DFT results

Within LAK on r2SCAN geometries, a Zn atom (bonded to 4 O; 3.29 Å from the defect) at an O vacancy holding one H (charge +1; as H on metal; the missing O was bonded to 1 In and 3 Zn; nearest metals Zn at 2.0 Å, Zn at 2.1 Å, In at 2.4 Å, Zn at 2.8 Å and Zn at 3.4 Å) in amorphous InZnO_x (In/Zn = 1/3) (remark: such values missed their lab check; a learned potential made the glass) is found to have a zinc-67 quadrupolar coupling C_Q of 15.7 MHz. TiCl4* dissociation into TiCl3* and Cl* on Al-terminated Al3Ti(110) with 17.1 preadsorbed H atoms per nm² (1.4 nm² cell) was studied in rev-vdW-DF2 (remark: this method missed its lab check on clean surfaces' barriers; the search may have missed a lower arrangement of the layer; it binds differently on the clean surface), where its change in transition-state energy from the clean surface, with both energies relative to the gas equals 0.64 eV.